[PBE0-D3(BJ)/SMD//B3LYP-D4 with no outer waters] aqueous conversion of [Ti(C6H5O)(OH)3(H2O)] (distorted trigonal bipyramidal, singlet, ligand bound by 1 phenolic O) to [Ti(C6H6O)(OH)4] (trigonal bipyramidal, singlet, ligand bound by 1 phenolic OH), balanced by liquid water; ligand, in any protonation state: phenolate (remark: not checked against measurements): ΔG° at 25 °C = 18.1 kJ/mol
[scalar-relativistic r²SCAN] isolated neutral P–V diatomic system, lowest electronic state found, the interaction energy over the bare nuclei's repulsion (remark: not checked against measurements; r2SCAN's free V atom has a configuration that isn't the lowest in CCSD(T)): screening function Φ(R = 0.8 Å) = 0.0287, screening function Φ(R = 0.9 Å) = 0.0196, screening function Φ(R = 1 Å) = 0.0132, screening function Φ(R = 1.1 Å) = 0.00899, screening function Φ(R = 1.2 Å) = 0.00608, screening function Φ(R = 1.3 Å) = 0.00404
[PBE0-D3(BJ)//ωB97X-D3(BJ)] gas-phase reaction RuO4 + SiH(OSiH3)3 → RuH(O)3(OSi(OSiH3)3), second reactant: a molecular model of a hydride; surface modeled: silica (remark: not checked against measurements): enthalpy of activation at 298 K (singlet pathway, from separated reactants) = 116.4 kJ/mol
[r²SCAN] ferroelectric LiNbO3 (R3c), Cr on Nb's site: Cr site-projected magnetic moment inside the PAW augmentation sphere, defect charge -2 = 2.57 μB